Relaxed structures from a DFT study of Ta on Si's site at the C core of the basal 30° Shockley partial in SiC (P63mc)

They can include metastable forms and reference structures, such as a clean host or a free molecule. Learned potentials proposed many of the starting structures, and made any amorphous part.

The defect in the dipole's cell (C448Si447Ta, charge -1), relaxed in r2SCAN:
896
Lattice="19.1785 -20.1684 -0.681 18.2296 20.1684 0.7312 0 0 12.3107" pbc="T T T"
Si 20.82 -2.2 0.133
C 15.408 -0.341 0.085
Si 11.859 0.209 0.068
C 17.266 -17.957 0.191
Si 20.83 -17.332 0.194
C 20.882 -15.441 0.248
C 20.9 -5.354 0.242
Si 19.108 -4.73 0.231
C 19.058 -2.836 0.159
C 24.435 -2.8 0.184
Si 15.494 -2.229 0.2
Si 26.21 -2.137 0.196
C 15.55 -15.436 0.286
Si 19.11 -14.809 0.26
C 19.138 -12.914 0.291
C 24.499 -12.925 0.31
Si 15.584 -12.29 0.327
Si 20.923 -12.289 0.291
C 15.593 -10.408 0.327
C 20.931 -10.398 0.302
Si 17.37 -9.775 0.303
Si 22.713 -9.762 0.322
C 17.366 -7.885 0.286
C 22.707 -7.86 0.316
Si 15.587 -7.268 0.303
Si 20.92 -7.244 0.284
C 15.572 -5.39 0.278
Si 13.79 -4.777 0.329
Si 24.475 -4.696 0.277
C 13.76 -2.906 0.306
C 13.804 -12.906 0.367
C 10.256 -10.393 0.432
C 26.287 -10.402 0.379
Si 12.037 -9.777 0.38
Si 28.07 -9.768 0.445
C 12.034 -7.899 0.364
Si 10.253 -7.289 0.428
Si 26.285 -7.211 0.389
C 10.248 -5.424 0.439
C 26.282 -5.298 0.357
Si 10.245 -2.341 0.395
C 28.067 -7.854 0.473
Si 8.477 -4.789 0.511
Si 29.896 -4.699 0.542
C 31.674 -5.35 0.595
C 8.477 -2.917 0.559
C 29.94 -2.801 0.603
Si 8.648 0.235 0.646
C 3.218 -2.844 0.672
Si 4.998 -2.218 0.66
Si 31.754 -2.192 0.689
C 5.059 -0.324 0.763
C 31.879 -0.297 0.837
Si 3.317 0.314 0.784
Si 35.419 0.321 0.839
Si 30.142 0.344 0.91
C 3.417 2.205 0.872
Si 7.046 2.787 0.931
C 8.839 2.115 0.98
C 30.201 2.242 1.026
Si 33.737 2.844 0.961
C 7.085 4.688 0.989
Si 5.3 5.339 0.96
Si 7.111 7.86 1.034
Si 28.48 2.971 1.142
Si 10.695 5.289 1.105
Si 32.016 5.373 1.071
C 10.689 7.209 1.113
C 12.494 4.671 1.233
C 28.49 4.826 1.164
Si 26.709 5.42 1.241
C 26.708 7.297 1.234
Si 12.471 7.85 1.193
Si 28.487 7.904 1.175
C 12.464 9.754 1.208
Si 24.927 10.4 1.232
C 24.929 12.28 1.231
Si 12.473 12.923 1.244
C 25 2.252 1.315
Si 12.52 2.764 1.313
C 23.183 4.753 1.321
Si 16.076 5.346 1.316
Si 21.404 5.372 1.34
C 16.054 7.245 1.275
C 21.385 7.265 1.308
Si 17.828 7.875 1.299
Si 23.154 7.897 1.285
C 17.818 9.765 1.29
C 23.15 9.776 1.268
Si 14.248 10.388 1.256
Si 19.597 10.399 1.292
C 14.253 12.291 1.279
C 19.604 12.293 1.302
Si 17.828 12.915 1.309
Si 23.16 12.911 1.275
C 17.853 14.805 1.341
C 23.175 14.792 1.308
Si 16.082 15.438 1.339
Si 21.412 15.433 1.342
Si 25.075 0.353 1.436
C 14.344 2.181 1.408
C 19.713 2.215 1.426
Si 17.922 2.834 1.422
Si 23.225 2.865 1.37
C 17.868 4.725 1.353
C 16.132 17.334 1.401
Si 17.922 17.964 1.419
C 23.347 -0.297 1.525
Si 19.812 0.319 1.533
C 17.999 19.859 1.498
C 18.069 -0.325 1.573
Si 14.46 0.285 1.593
C 19.924 -17.959 1.719
Si 18.163 -17.329 1.738
C 16.404 -2.853 1.737
C 21.734 -2.823 1.694
Si 18.155 -2.212 1.687
Si 23.503 -2.181 1.688
C 12.684 -0.37 1.707
C 18.211 -15.44 1.793
Si 16.444 -14.806 1.824
Si 21.789 -14.814 1.795
C 21.816 -12.915 1.827
Si 18.25 -12.291 1.835
Si 23.605 -12.293 1.847
C 18.26 -10.404 1.841
Si 20.039 -9.768 1.838
C 20.033 -7.873 1.825
Si 18.25 -7.255 1.818
C 18.231 -5.369 1.783
C 23.584 -5.334 1.818
Si 16.445 -4.744 1.797
Si 21.784 -4.718 1.775
C 27.208 -2.72 1.815
Si 12.839 -2.251 1.822
C 16.469 -12.915 1.856
Si 12.923 -12.277 1.917
C 12.928 -10.402 1.911
C 23.609 -10.395 1.866
Si 14.703 -9.775 1.87
Si 25.393 -9.759 1.909
C 14.698 -7.889 1.852
C 25.388 -7.846 1.917
Si 12.915 -7.276 1.892
Si 23.598 -7.23 1.859
C 12.899 -5.399 1.882
Si 27.192 -4.654 1.902
Si 9.364 -9.776 1.981
C 9.362 -7.903 1.973
Si 7.59 -7.277 2.032
Si 28.966 -7.223 2.03
C 28.976 -5.317 2.049
Si 11.12 -4.772 1.963
C 11.08 -2.862 1.985
C 7.597 -5.405 2.06
Si 5.839 -4.749 2.115
Si 7.66 -2.258 2.138
Si 29.052 -2.159 2.143
Si 32.582 -4.722 2.158
C 5.871 -2.857 2.176
C 32.632 -2.825 2.227
Si 2.348 -2.207 2.222
C 7.795 -0.366 2.232
Si 34.432 -2.201 2.267
C 2.413 -0.313 2.301
Si 0.663 0.319 2.319
Si 6.012 0.288 2.293
Si 27.636 0.55 2.347
C 34.519 -0.306 2.366
Si 32.761 0.329 2.402
C 6.115 2.178 2.44
Si 4.338 2.821 2.427
C 29.275 -0.293 2.455
C 32.843 2.219 2.496
C 4.388 4.716 2.483
Si 9.776 2.723 2.601
Si 31.091 2.861 2.567
C 9.788 4.646 2.612
C 31.124 4.749 2.616
Si 7.999 5.308 2.551
C 8.006 7.223 2.578
Si 9.792 7.848 2.642
C 27.62 2.369 2.705
Si 29.369 5.418 2.696
C 13.374 7.229 2.745
C 29.376 7.294 2.706
C 9.786 9.757 2.672
Si 11.568 10.393 2.738
Si 25.852 2.918 2.825
C 25.827 4.791 2.798
Si 13.392 5.322 2.775
Si 24.054 5.397 2.844
C 18.722 7.255 2.845
C 24.043 7.282 2.821
Si 15.153 7.864 2.8
Si 20.494 7.885 2.844
Si 25.817 7.903 2.779
C 15.144 9.759 2.801
C 20.487 9.771 2.83
C 25.815 9.776 2.763
Si 16.925 10.393 2.826
Si 22.263 10.404 2.812
C 11.569 12.302 2.768
C 16.932 12.291 2.842
C 22.269 12.291 2.817
Si 15.153 12.915 2.828
Si 20.497 12.916 2.842
C 11.605 2.128 2.862
C 22.361 2.23 2.929
Si 15.239 2.819 2.936
Si 20.58 2.847 2.95
C 15.192 4.712 2.854
C 20.53 4.736 2.89
Si 18.746 5.36 2.884
C 15.179 14.808 2.862
C 20.517 14.802 2.875
Si 18.75 15.436 2.89
C 18.794 17.33 2.949
C 26.056 -0.247 2.99
Si 22.45 0.335 3.045
C 17.042 2.204 2.969
C 15.417 -0.339 3.127
C 20.708 -0.312 3.09
Si 17.157 0.307 3.084
C 19.058 -2.836 3.24
Si 20.819 -2.199 3.213
C 17.266 -17.957 3.269
Si 20.83 -17.333 3.269
C 20.882 -15.441 3.324
Si 19.11 -14.81 3.336
C 20.9 -5.355 3.322
Si 19.108 -4.73 3.31
C 13.754 -2.878 3.347
C 24.451 -2.787 3.261
Si 15.499 -2.227 3.262
Si 26.238 -2.117 3.28
Si 11.796 0.244 3.28
C 15.55 -15.435 3.363
C 13.805 -12.906 3.444
C 19.138 -12.914 3.368
C 24.496 -12.921 3.388
Si 15.584 -12.29 3.403
Si 20.923 -12.29 3.367
C 15.593 -10.407 3.403
C 20.931 -10.398 3.379
Si 17.37 -9.774 3.381
Si 22.713 -9.763 3.399
C 12.033 -7.9 3.442
C 17.365 -7.883 3.363
C 22.707 -7.862 3.394
Si 15.585 -7.265 3.38
Si 20.92 -7.245 3.362
C 15.569 -5.383 3.352
C 26.284 -5.298 3.433
Si 13.787 -4.765 3.394
Si 24.481 -4.689 3.354
C 10.256 -10.392 3.511
C 26.286 -10.4 3.456
Si 12.036 -9.778 3.458
Si 28.07 -9.766 3.521
C 28.067 -7.853 3.55
Si 10.253 -7.289 3.498
Si 26.286 -7.21 3.465
C 10.249 -5.422 3.51
Si 8.479 -4.789 3.598
Si 29.894 -4.7 3.624
Si 10.236 -2.32 3.616
C 31.673 -5.35 3.673
C 8.476 -2.917 3.664
C 3.219 -2.843 3.745
C 29.936 -2.803 3.693
Si 5 -2.219 3.732
Si 31.749 -2.187 3.774
C 5.075 -0.325 3.809
Si 3.325 0.313 3.842
C 31.859 -0.294 3.933
Si 8.591 0.26 3.86
Si 35.421 0.321 3.917
C 3.417 2.204 3.944
Si 30.102 0.352 4.005
Si 7.03 2.803 4.016
Si 33.737 2.845 4.039
Si 5.296 5.344 4.038
C 10.222 -0.507 4.144
C 8.806 2.141 4.07
C 30.204 2.24 4.11
C 7.077 4.698 4.068
Si 32.017 5.373 4.148
Si 7.109 7.862 4.112
Si 28.474 2.927 4.229
C 28.485 4.802 4.246
Si 10.696 5.299 4.181
C 10.689 7.216 4.189
C 12.502 4.692 4.305
Si 26.711 5.415 4.32
C 26.709 7.294 4.312
Si 12.472 7.856 4.268
Si 28.486 7.906 4.254
C 12.464 9.757 4.284
C 23.15 9.777 4.346
Si 14.248 10.39 4.334
Si 24.927 10.401 4.31
C 24.93 12.281 4.309
Si 12.472 12.923 4.322
C 25 2.262 4.39
Si 12.534 2.795 4.391
Si 23.226 2.866 4.446
C 17.866 4.726 4.429
C 23.183 4.754 4.399
Si 16.076 5.348 4.393
Si 21.404 5.373 4.417
C 16.053 7.247 4.351
C 21.384 7.265 4.385
Si 17.828 7.876 4.376
Si 23.153 7.897 4.362
C 17.819 9.766 4.367
Si 19.597 10.399 4.37
C 14.253 12.292 4.357
C 19.604 12.293 4.38
Si 17.829 12.915 4.387
Si 23.16 12.911 4.352
C 17.853 14.805 4.419
C 23.175 14.793 4.383
Si 16.082 15.438 4.417
Si 21.412 15.433 4.418
Si 25.115 0.37 4.497
C 14.359 2.192 4.48
C 19.708 2.215 4.503
Si 17.916 2.835 4.498
C 16.132 17.333 4.478
Si 17.922 17.964 4.498
C 18.057 -0.321 4.649
C 23.367 -0.289 4.586
Si 19.805 0.32 4.61
C 17.999 19.859 4.577
C 12.854 -0.367 4.728
Si 14.544 0.296 4.651
C 19.928 -17.96 4.797
Si 18.164 -17.33 4.816
C 16.394 -2.847 4.813
C 21.738 -2.82 4.77
Si 18.15 -2.21 4.764
Si 23.508 -2.173 4.761
C 18.212 -15.44 4.871
Si 16.444 -14.806 4.902
Si 21.785 -14.81 4.873
C 16.469 -12.914 4.934
C 21.813 -12.912 4.904
Si 18.25 -12.291 4.913
Si 23.603 -12.292 4.925
C 18.259 -10.403 4.918
C 23.609 -10.394 4.944
Si 14.707 -9.779 4.948
Si 20.038 -9.768 4.916
C 14.707 -7.898 4.929
C 20.032 -7.873 4.902
Si 18.248 -7.254 4.896
Si 23.599 -7.229 4.935
C 18.227 -5.367 4.86
C 23.585 -5.334 4.893
Si 16.441 -4.74 4.875
Si 21.786 -4.716 4.852
C 27.199 -2.73 4.896
Si 12.88 -2.26 4.891
Si 12.924 -12.276 4.994
C 12.929 -10.4 4.989
Si 25.393 -9.757 4.986
C 25.389 -7.844 4.994
Si 12.93 -7.289 4.968
C 12.93 -5.425 4.954
Si 11.157 -4.833 5.035
Si 27.19 -4.657 4.98
C 11.172 -3.005 5.045
Si 9.366 -9.77 5.06
C 9.365 -7.892 5.052
Si 7.59 -7.275 5.111
Si 28.965 -7.225 5.108
C 7.593 -5.403 5.139
C 28.974 -5.321 5.128
Si 5.833 -4.752 5.194
Si 32.584 -4.724 5.235
Si 7.61 -2.241 5.219
Si 29.023 -2.148 5.222
C 5.848 -2.866 5.255
C 32.637 -2.828 5.303
Si 2.355 -2.207 5.3
Si 34.434 -2.201 5.344
C 7.625 -0.35 5.329
C 2.433 -0.312 5.377
C 34.525 -0.307 5.442
Si 0.673 0.318 5.396
Si 5.935 0.305 5.382
C 29.162 -0.263 5.516
Si 32.773 0.33 5.471
C 6.083 2.193 5.514
Si 4.324 2.832 5.503
C 32.847 2.22 5.573
Si 31.095 2.863 5.641
C 4.38 4.724 5.56
Si 7.996 5.314 5.628
Si 9.784 2.745 5.665
C 9.79 4.662 5.686
C 31.125 4.75 5.692
C 8.004 7.229 5.656
Si 9.79 7.854 5.72
C 9.786 9.761 5.749
C 27.591 2.372 5.779
Si 29.371 5.42 5.765
C 13.376 7.244 5.82
C 29.377 7.295 5.781
C 25.816 9.778 5.841
Si 11.569 10.394 5.816
C 11.57 12.302 5.846
C 10.256 -0.503 5.9
C 11.634 2.166 5.915
Si 25.838 2.929 5.9
C 15.191 4.72 5.933
C 25.822 4.798 5.878
Si 13.395 5.345 5.851
Si 24.051 5.401 5.922
C 18.722 7.256 5.923
C 24.042 7.284 5.899
Si 15.155 7.869 5.878
Si 20.493 7.885 5.922
Si 25.817 7.905 5.856
C 15.145 9.762 5.879
C 20.487 9.771 5.908
Si 16.926 10.395 5.904
Si 22.263 10.404 5.89
C 16.933 12.292 5.92
C 22.269 12.292 5.894
Si 15.154 12.915 5.906
Si 20.497 12.917 5.92
C 15.179 14.807 5.939
C 25.95 -0.284 6.046
C 17.039 2.208 6.049
C 22.363 2.23 6.006
Si 15.234 2.828 6.018
Si 20.58 2.847 6.027
C 20.529 4.736 5.968
Si 18.745 5.36 5.962
C 20.519 14.803 5.953
Si 18.751 15.437 5.968
C 18.797 17.332 6.027
Si 22.46 0.335 6.113
Si 27.591 0.554 6.142
C 15.424 -0.328 6.224
C 20.712 -0.311 6.165
Si 11.882 0.274 6.178
Si 17.16 0.312 6.176
C 17.266 -17.957 6.347
Si 20.831 -17.332 6.349
C 19.057 -2.835 6.316
C 24.434 -2.799 6.34
Si 15.5 -2.219 6.349
Si 20.82 -2.199 6.289
C 15.55 -15.436 6.441
C 20.882 -15.441 6.402
Si 19.11 -14.809 6.415
C 19.138 -12.914 6.446
Si 20.923 -12.289 6.446
C 17.365 -7.882 6.442
Si 20.92 -7.244 6.439
C 15.569 -5.382 6.431
C 20.9 -5.354 6.398
Si 19.108 -4.729 6.386
Si 24.475 -4.695 6.433
C 13.757 -2.876 6.435
Si 26.21 -2.137 6.351
C 13.805 -12.906 6.522
C 24.495 -12.921 6.465
Si 15.584 -12.289 6.482
Si 26.284 -12.301 6.508
C 15.593 -10.406 6.483
C 20.932 -10.398 6.457
C 26.285 -10.397 6.533
Si 12.037 -9.775 6.536
Si 17.37 -9.774 6.459
Si 22.714 -9.761 6.476
C 12.034 -7.896 6.519
C 22.707 -7.86 6.471
Si 15.585 -7.263 6.458
Si 26.285 -7.21 6.544
C 26.282 -5.298 6.512
Si 13.788 -4.761 6.473
Si 10.262 -2.294 6.522
C 10.257 -10.393 6.588
Si 28.07 -9.766 6.6
C 28.067 -7.853 6.628
Si 10.255 -7.281 6.584
C 10.254 -5.41 6.594
Si 8.486 -4.776 6.665
Si 29.896 -4.699 6.697
C 8.495 -2.898 6.711
C 31.674 -5.35 6.75
C 3.22 -2.843 6.827
C 29.94 -2.801 6.758
Si 5.002 -2.217 6.816
Si 31.754 -2.192 6.845
Si 8.704 0.255 6.794
C 5.072 -0.324 6.915
Si 3.325 0.314 6.937
C 31.879 -0.297 6.992
Si 35.419 0.321 6.994
C 3.418 2.205 7.026
Si 30.142 0.344 7.066
C 8.806 2.144 7.112
Si 7.03 2.797 7.073
Si 33.738 2.844 7.117
C 7.074 4.698 7.142
Si 5.295 5.343 7.114
C 30.201 2.242 7.181
Si 32.016 5.373 7.226
Si 28.48 2.971 7.298
C 28.49 4.826 7.32
Si 10.688 5.312 7.261
C 10.686 7.226 7.267
Si 12.472 7.856 7.349
Si 28.487 7.904 7.331
Si 12.514 2.845 7.443
C 12.501 4.728 7.373
Si 26.709 5.42 7.397
C 16.052 7.248 7.43
C 26.708 7.297 7.389
Si 23.153 7.897 7.44
C 12.465 9.758 7.364
C 17.819 9.766 7.445
C 23.15 9.777 7.424
Si 14.249 10.391 7.412
Si 19.597 10.399 7.448
Si 24.927 10.401 7.388
C 14.254 12.292 7.435
C 24.929 12.281 7.387
Si 12.473 12.923 7.4
Si 23.16 12.911 7.431
C 25 2.252 7.47
Si 23.224 2.865 7.526
C 17.866 4.726 7.507
C 23.183 4.753 7.477
Si 16.075 5.349 7.473
Si 21.404 5.372 7.496
C 21.384 7.265 7.463
Si 17.827 7.876 7.455
C 19.604 12.293 7.458
Si 17.828 12.916 7.464
C 17.853 14.805 7.497
C 23.175 14.793 7.464
Si 16.082 15.438 7.494
Si 21.413 15.433 7.498
Si 25.075 0.353 7.592
C 14.336 2.207 7.562
C 19.71 2.216 7.58
Si 17.918 2.836 7.577
C 16.132 17.334 7.556
Si 17.922 17.964 7.575
C 12.758 -0.369 7.741
C 18.064 -0.322 7.729
C 23.345 -0.297 7.681
Si 14.486 0.309 7.731
Si 19.809 0.32 7.689
C 17.999 19.859 7.653
Si 18.152 -2.21 7.843
Si 23.503 -2.181 7.844
C 19.926 -17.959 7.875
Si 18.164 -17.329 7.894
C 18.212 -15.44 7.948
C 18.229 -5.367 7.938
Si 21.784 -4.718 7.931
C 16.399 -2.849 7.891
C 21.733 -2.823 7.85
Si 16.444 -14.806 7.98
Si 21.788 -14.814 7.951
C 16.47 -12.915 8.011
C 21.815 -12.914 7.982
Si 18.25 -12.291 7.99
Si 23.603 -12.291 8.003
C 18.26 -10.403 7.996
C 23.608 -10.393 8.022
Si 14.703 -9.773 8.025
Si 20.039 -9.768 7.993
C 14.697 -7.885 8.006
C 20.032 -7.872 7.98
Si 12.915 -7.267 8.045
Si 18.249 -7.254 7.973
Si 23.598 -7.229 8.015
C 12.9 -5.385 8.03
C 23.584 -5.334 7.974
Si 16.444 -4.741 7.952
C 27.208 -2.72 7.971
Si 12.847 -2.234 7.968
Si 12.923 -12.276 8.072
C 12.928 -10.401 8.066
Si 9.365 -9.773 8.136
Si 25.393 -9.757 8.065
C 9.363 -7.899 8.126
C 25.388 -7.845 8.073
Si 11.122 -4.748 8.118
Si 27.192 -4.654 8.057
C 11.082 -2.818 8.136
Si 7.591 -7.272 8.185
Si 28.966 -7.223 8.186
C 7.6 -5.399 8.211
C 28.976 -5.317 8.204
Si 5.842 -4.745 8.27
Si 32.582 -4.723 8.314
C 5.878 -2.853 8.33
Si 7.672 -2.25 8.292
Si 29.052 -2.16 8.299
C 32.632 -2.825 8.383
Si 2.349 -2.207 8.377
Si 34.432 -2.201 8.422
C 7.821 -0.362 8.382
Si 6.026 0.291 8.447
C 2.416 -0.312 8.453
C 34.519 -0.306 8.522
Si 0.666 0.319 8.473
Si 27.636 0.55 8.503
C 29.274 -0.293 8.61
Si 32.761 0.329 8.558
C 6.114 2.181 8.592
Si 4.338 2.821 8.582
C 4.386 4.717 8.639
C 32.843 2.218 8.651
Si 9.72 2.768 8.716
Si 31.091 2.861 8.722
Si 7.982 5.33 8.704
C 7.996 7.239 8.733
C 9.756 4.685 8.758
C 31.124 4.749 8.771
Si 9.788 7.852 8.8
C 9.785 9.759 8.829
C 11.54 2.35 8.939
C 27.62 2.368 8.861
Si 13.392 5.331 8.937
Si 29.369 5.418 8.851
C 13.375 7.236 8.904
C 29.376 7.294 8.862
Si 25.817 7.904 8.935
C 25.815 9.777 8.918
Si 11.569 10.393 8.895
C 11.57 12.302 8.924
Si 25.852 2.918 8.98
C 15.191 4.715 9.012
C 20.528 4.736 9.046
C 25.827 4.791 8.954
Si 18.744 5.359 9.04
Si 24.054 5.397 9
C 18.721 7.255 9.001
C 24.043 7.282 8.977
Si 15.153 7.866 8.958
Si 20.493 7.884 9
C 15.144 9.76 8.957
C 20.486 9.771 8.985
Si 16.925 10.394 8.982
Si 22.262 10.404 8.967
C 16.932 12.292 8.998
C 22.268 12.291 8.972
Si 15.153 12.915 8.984
Si 20.497 12.916 8.998
C 15.179 14.808 9.017
C 20.517 14.802 9.03
Si 18.751 15.437 9.046
C 26.056 -0.247 9.145
C 17.042 2.204 9.124
C 22.359 2.23 9.084
Si 15.239 2.821 9.098
Si 20.577 2.847 9.105
C 18.795 17.33 9.104
C 20.704 -0.312 9.247
Si 17.148 0.307 9.246
Si 22.448 0.335 9.201
C 15.406 -0.337 9.287
C 17.266 -17.957 9.424
Si 20.832 -17.332 9.426
C 19.055 -2.836 9.396
C 24.451 -2.787 9.416
Si 15.491 -2.224 9.42
Si 20.816 -2.199 9.369
Si 26.237 -2.117 9.435
Ta 11.703 0.37 9.374
C 15.55 -15.435 9.518
C 20.883 -15.441 9.48
Si 19.111 -14.809 9.492
C 19.139 -12.914 9.524
C 24.494 -12.919 9.544
Si 20.923 -12.289 9.523
C 20.931 -10.398 9.535
Si 17.37 -9.774 9.536
C 17.365 -7.883 9.518
C 22.707 -7.861 9.549
Si 15.585 -7.264 9.535
Si 20.919 -7.244 9.517
C 15.568 -5.383 9.506
C 20.899 -5.354 9.477
Si 13.787 -4.762 9.548
Si 19.106 -4.73 9.465
Si 24.481 -4.689 9.51
C 13.748 -2.88 9.502
C 13.805 -12.906 9.599
Si 15.584 -12.29 9.558
C 15.593 -10.407 9.557
C 26.285 -10.398 9.614
Si 12.037 -9.775 9.612
Si 22.713 -9.762 9.555
C 12.034 -7.897 9.595
Si 10.254 -7.285 9.649
Si 26.286 -7.21 9.621
C 26.284 -5.298 9.588
C 10.256 -10.391 9.665
Si 28.07 -9.767 9.678
C 28.067 -7.853 9.706
C 10.251 -5.418 9.66
C 31.673 -5.35 9.829
Si 8.482 -4.783 9.751
Si 29.894 -4.7 9.78
C 8.477 -2.915 9.816
C 29.936 -2.803 9.848
Si 10.232 -2.278 9.8
C 3.22 -2.842 9.899
Si 5.003 -2.216 9.886
Si 31.749 -2.187 9.929
C 5.075 -0.322 9.96
Si 3.326 0.314 9.995
Si 8.6 0.259 10.027
C 31.859 -0.294 10.088
Si 35.422 0.321 10.072
C 3.421 2.205 10.102
Si 30.102 0.352 10.161
C 8.8 2.151 10.219
Si 7.028 2.806 10.169
Si 33.738 2.845 10.194
C 7.072 4.703 10.222
Si 5.294 5.346 10.194
C 30.204 2.24 10.265
Si 10.695 5.288 10.331
Si 32.017 5.374 10.303
C 10.689 7.212 10.345
Si 7.106 7.865 10.269
Si 28.474 2.927 10.384
C 28.485 4.802 10.401
Si 12.471 7.85 10.428
Si 28.486 7.906 10.409
C 12.464 9.754 10.442
C 10.156 -0.533 10.528
C 25 2.262 10.545
Si 12.547 2.76 10.53
C 12.506 4.682 10.466
Si 26.712 5.415 10.475
C 16.052 7.245 10.509
C 21.384 7.265 10.54
C 26.709 7.294 10.467
Si 17.826 7.875 10.533
Si 23.153 7.897 10.517
C 17.818 9.765 10.523
C 23.15 9.777 10.501
Si 14.248 10.389 10.49
Si 19.597 10.399 10.526
Si 24.927 10.402 10.464
C 14.253 12.291 10.513
C 19.604 12.293 10.535
C 24.93 12.282 10.462
Si 12.472 12.922 10.478
Si 17.828 12.915 10.542
Si 23.161 12.912 10.506
C 23.176 14.794 10.537
C 14.375 2.185 10.645
Si 23.225 2.866 10.601
C 17.865 4.724 10.586
C 23.183 4.754 10.553
Si 16.074 5.345 10.552
Si 21.404 5.373 10.572
C 17.853 14.805 10.575
Si 16.082 15.438 10.572
Si 21.413 15.434 10.573
C 16.132 17.333 10.633
C 23.366 -0.289 10.741
Si 25.114 0.37 10.652
C 19.708 2.214 10.659
Si 17.915 2.832 10.656
Si 17.923 17.964 10.653
C 18 19.859 10.732
C 18.049 -0.323 10.809
Si 14.502 0.276 10.819
Si 19.799 0.318 10.768
C 21.738 -2.82 10.925
Si 18.145 -2.211 10.921
Si 23.508 -2.174 10.916
C 19.928 -17.96 10.952
Si 18.165 -17.33 10.972
C 18.212 -15.44 11.026
Si 21.785 -14.81 11.03
C 18.226 -5.367 11.016
C 23.585 -5.334 11.048
Si 16.439 -4.742 11.031
Si 21.786 -4.716 11.007
C 16.389 -2.849 10.971
C 12.853 -0.471 10.984
Si 16.444 -14.807 11.058
C 16.469 -12.914 11.089
C 21.814 -12.912 11.061
Si 12.923 -12.276 11.149
Si 18.25 -12.291 11.068
Si 23.603 -12.293 11.082
C 12.929 -10.4 11.143
C 18.26 -10.404 11.073
C 23.608 -10.394 11.1
Si 14.707 -9.78 11.103
Si 20.038 -9.769 11.071
Si 25.393 -9.758 11.143
C 14.707 -7.899 11.084
C 20.032 -7.873 11.058
Si 12.931 -7.289 11.123
Si 18.248 -7.255 11.051
Si 23.599 -7.229 11.091
C 12.93 -5.427 11.111
Si 27.19 -4.657 11.136
C 27.199 -2.731 11.051
Si 12.877 -2.304 11.079
Si 9.366 -9.771 11.213
C 9.366 -7.893 11.204
C 25.389 -7.845 11.15
Si 11.151 -4.841 11.191
C 11.159 -3.021 11.216
Si 7.59 -7.276 11.264
Si 28.965 -7.225 11.264
C 7.591 -5.406 11.29
C 28.974 -5.321 11.283
Si 5.832 -4.751 11.348
Si 32.584 -4.724 11.391
C 5.845 -2.867 11.41
Si 7.608 -2.24 11.372
Si 29.023 -2.148 11.377
C 32.637 -2.828 11.458
Si 2.355 -2.207 11.454
Si 34.434 -2.201 11.499
C 2.431 -0.312 11.53
C 7.596 -0.348 11.491
Si 5.919 0.308 11.539
C 34.526 -0.307 11.596
Si 0.672 0.318 11.551
Si 32.773 0.33 11.626
C 29.162 -0.263 11.671
C 6.091 2.195 11.676
C 32.847 2.22 11.728
Si 4.328 2.834 11.663
C 4.381 4.724 11.718
Si 9.791 2.729 11.818
Si 31.095 2.863 11.796
C 9.793 4.648 11.843
C 31.125 4.75 11.847
Si 8 5.308 11.781
C 8.006 7.224 11.81
C 27.591 2.372 11.934
Si 29.371 5.42 11.92
C 29.376 7.295 11.936
Si 9.792 7.846 11.876
C 9.786 9.756 11.906
C 25.822 4.798 12.033
Si 13.392 5.317 12.014
C 13.374 7.227 11.983
Si 15.152 7.862 12.036
Si 25.817 7.905 12.011
C 15.143 9.758 12.035
C 25.816 9.778 11.995
Si 11.569 10.391 11.972
Si 22.263 10.404 12.045
C 11.569 12.301 12.001
C 22.269 12.293 12.049
C 11.628 2.117 12.061
Si 25.838 2.929 12.055
C 15.191 4.711 12.094
C 20.53 4.735 12.123
Si 18.746 5.359 12.117
Si 24.051 5.401 12.077
C 18.722 7.255 12.078
C 24.042 7.284 12.054
Si 20.494 7.884 12.077
C 20.487 9.771 12.063
Si 16.925 10.393 12.059
C 16.932 12.29 12.075
Si 15.153 12.914 12.062
Si 20.497 12.916 12.075
C 15.179 14.807 12.095
C 20.519 14.803 12.107
Si 18.752 15.437 12.123
C 10.207 -0.545 12.206
C 25.95 -0.285 12.201
C 17.046 2.202 12.21
C 22.363 2.23 12.161
Si 15.243 2.816 12.176
Si 20.58 2.846 12.182
C 18.797 17.331 12.181
C 20.713 -0.312 12.319
Si 17.149 0.306 12.339
Si 22.46 0.335 12.268
Si 27.591 0.554 12.297
